YScO3(110)/SnNb2O6(100) heterointerface by r2SCAN+rVV10 with HSE06 band edges → barrier height for holes going from the film to the substrate -1.48 eV, barrier height for electrons going from the substrate to the film 2.34 eV
R-3 ZnTiO3(0001) on Fm-3m SrO(100) by r2SCAN+rVV10 with HSE06 band edges → barrier height for holes going from the film to the substrate -1.83 eV, barrier height for electrons going from the substrate to the film -1.84 eV
SiC(111)B [F-43m]/Cu2O(111) heterointerface, lattice match 2 by r2SCAN+rVV10 with HSE06 band edges → barrier height for holes going from the film to the substrate 0.174 eV, barrier height for electrons going from the substrate to the film 0.445 eV
KCl(100)/Cu2ZnSiS4(010) heterointerface by r2SCAN+rVV10 with HSE06 band edges → barrier height for holes going from the film to the substrate -2.20 eV, barrier height for electrons going from the substrate to the film 1.69 eV
GaS(0001)/CuGaS2(101) heterointerface by r2SCAN+rVV10 with HSE06 band edges → barrier height for holes going from the film to the substrate -0.904 eV, barrier height for electrons going from the substrate to the film -0.810 eV
hexagonal CdSe(10-10)/SnO2(110) heterointerface by r2SCAN+rVV10 with HSE06 band edges → barrier height for holes going from the film to the substrate 2.02 eV, barrier height for electrons going from the substrate to the film 0.621 eV
I41/amd GdVO4(110) on P-31m SrSb2O6(11-20) by r2SCAN+rVV10 with HSE06 band edges (remark: 4f levels left out) → barrier height for holes going from the film to the substrate 0.00151 eV, barrier height for electrons going from the substrate to the film -0.394 eV
PbBi2S4(001)/cubic CdS(110) heterointerface by r2SCAN+rVV10 with HSE06 band edges → barrier height for holes going from the film to the substrate 0.154 eV, barrier height for electrons going from the substrate to the film -0.675 eV
I-43d Bi4Si3O12(110) on Ia-3 In2O3(110) by r2SCAN+rVV10 with HSE06 band edges → barrier height for holes going from the film to the substrate 0.777 eV, barrier height for electrons going from the substrate to the film 3.01 eV
Cs2TeCl6(111)/Bi2Te2S(0001) heterointerface by r2SCAN+rVV10 with HSE06 band edges → barrier height for holes going from the film to the substrate -1.31 eV, barrier height for electrons going from the substrate to the film 1.64 eV
LuNiSb(110)/BP(110) heterointerface by r2SCAN+rVV10 with HSE06 band edges → barrier height for holes going from the film to the substrate 0.608 eV, barrier height for electrons going from the substrate to the film -0.998 eV
Ca2Nb2O7(110)/Gd2Ti2O7(110) heterointerface by r2SCAN+rVV10 with HSE06 band edges (remark: 4f levels left out) → barrier height for holes going from the film to the substrate 1.37 eV, barrier height for electrons going from the substrate to the film -0.192 eV